TaW2MoS8 (Cm) by r2SCAN -> DOS near EF (about ±0.4 eV) 0.238 states/eV per atom
hexagonal PtSn, point defect Si_Sn, sublattice concentration 1/24 by r2SCAN -> DOS near EF (about ±0.4 eV) 0.317 states/eV per atom
tetragonal ZrAuGa₂ (#123), neutral point defect Zr_Au, 32 atoms per supercell by r2SCAN -> DOS near EF (about ±0.4 eV) 0.354 states/eV per atom
monoclinic Sn₂Si₆C₇Ge (#8), point defect As_C (site 2 of 7), sublattice concentration 1/14 by r2SCAN -> DOS near EF (about ±0.4 eV) 0.104 states/eV per atom